Relaxed structures from a DFT study of the reaction SiHCl3* → SiHCl2* + Cl* on Si-terminated TaSi2(10-12) precovered with 3.9 N(CH3)2 per nm²

They can include metastable forms and reference structures, such as a clean host or a free molecule. Learned potentials proposed many of the starting structures, and made any amorphous part.

A slab (C12H36N6Si60Ta27), relaxed in rev-vdW-DF2 with the first 45 atoms held:
141
Lattice="14.3049 0 0 -4.6427 10.6756 0 0 0 27.5" pbc="T T F"
Si 10.787 1.638 6
Si 6.519 2.264 6.038
Si -0.298 5.197 6
Si 9.74 5.822 6.038
Si 2.923 8.755 6
Si -1.344 9.381 6.038
Si 13.721 0.529 6.488
Si 2.636 4.087 6.488
Si 5.857 7.646 6.488
Ta 8.317 0.564 6.88
Si 4.068 1.101 6.86
Ta 11.538 4.123 6.88
Si 7.289 4.66 6.86
Ta 0.454 7.681 6.88
Si 10.509 8.218 6.86
Ta 0.257 3.004 7.31
Ta 3.478 6.563 7.31
Ta 6.698 10.121 7.31
Ta 1.67 0.107 7.74
Ta 4.891 3.665 7.74
Ta 8.112 7.224 7.74
Si 9.069 3.049 7.759
Si -2.015 6.607 7.759
Si 1.205 10.166 7.759
Si 12.182 1.921 8.132
Si 1.098 5.48 8.132
Si 4.319 9.038 8.132
Si 6.761 2.045 8.581
Si 2.493 2.671 8.62
Si 9.981 5.604 8.581
Si 5.714 6.229 8.62
Si -1.103 9.162 8.581
Si 8.935 9.788 8.62
Si 9.695 0.936 9.069
Si -1.389 4.494 9.069
Si 1.831 8.053 9.069
Si 0.042 1.508 9.442
Si 3.263 5.067 9.442
Si 6.483 8.625 9.442
Ta 4.291 0.971 9.461
Ta 7.512 4.53 9.461
Ta 10.733 8.088 9.461
Ta 10.536 3.411 9.891
Ta -0.548 6.97 9.891
Ta 2.672 10.528 9.891
Ta 11.948 0.526 10.292
Si 5.035 3.441 10.287
Ta 0.861 4.085 10.294
Si 8.274 7.018 10.3
Ta 4.081 7.634 10.287
Si -2.815 10.555 10.297
Si 8.186 2.31 10.701
Si 11.401 5.865 10.719
Si 0.31 9.425 10.721
Si 4.901 10.179 11.13
Si 2.681 2.474 11.231
Si 12.769 3.076 11.188
Si 1.693 6.631 11.189
Si 9.142 9.597 11.209
Si 5.893 6.068 11.3
Si 5.656 1.357 11.719
Si 8.927 4.909 11.733
Si -2.175 8.476 11.736
Ta 0.293 1.408 12
Ta 3.519 4.965 11.996
Ta 6.751 8.557 11.967
Si 10.354 1.907 12.189
Si -0.739 5.465 12.202
Si 2.492 9.029 12.196
Ta 6.51 3.808 12.326
Ta 3.293 0.26 12.369
Ta 9.752 7.381 12.353
Si 12.189 0.364 12.897
Ta 7.9 0.865 12.859
Si 1.074 3.89 12.897
Ta 11.166 4.367 12.893
Si 4.301 7.433 12.927
Ta 0.083 7.941 12.883
Si 4.116 2.701 13.168
Si -3.767 9.797 13.165
Si 7.358 6.34 13.282
Si 5.089 9.857 13.514
Si 8.723 3.249 13.561
Si -2.334 6.791 13.575
Si 0.891 10.32 13.592
Si 12.995 2.645 13.833
Si 1.842 6.117 13.829
N 6.674 0.435 14.832
N -1.247 7.569 14.849
N 9.886 3.822 14.872
N 6.979 6.454 14.99
H -2.019 9.554 14.976
H 10.451 1.771 15.126
H 5.714 2.318 15.052
H 13.857 0.191 15.231
H 6.121 4.546 15.153
H 9.362 5.855 15.212
H 7.86 8.356 15.197
H 2.911 9.211 15.187
H 2.304 3.561 15.253
H -0.47 5.65 15.309
N -0.934 2.224 15.505
N 2.27 5.66 15.486
C -1.692 8.737 15.63
C 6.185 1.545 15.67
C 10.178 2.645 15.73
C 6.153 5.503 15.697
C 7.194 7.674 15.746
C 2.621 10.108 15.745
C 9.618 4.956 15.777
H 5.112 5.867 15.786
C -0.824 6.548 15.825
H 6.239 8.21 15.939
C -0.33 0.992 15.972
C 2.627 4.338 15.961
H 3.717 4.216 16.119
H 0.756 1.107 16.173
H 7.035 1.998 16.209
H -1.54 4.101 16.211
H 2.02 7.625 16.161
H -0.845 9.104 16.236
H 3.52 10.53 16.227
H 9.286 2.394 16.335
H -2.526 8.464 16.305
H 5.444 1.181 16.407
H 11 2.879 16.415
H 10.528 5.155 16.369
H -0.012 6.947 16.448
C -0.948 3.239 16.54
H 8.795 4.715 16.476
H -1.67 6.284 16.488
C 2.465 6.681 16.496
H 1.89 9.831 16.529
H 6.54 5.32 16.719
H 3.537 6.868 16.713
H 7.652 7.441 16.728
H 0.07 3.594 16.792
H 13.489 0.666 16.913
H 2.132 4.14 16.932
H 12.909 2.841 17.472
H 1.986 6.388 17.451
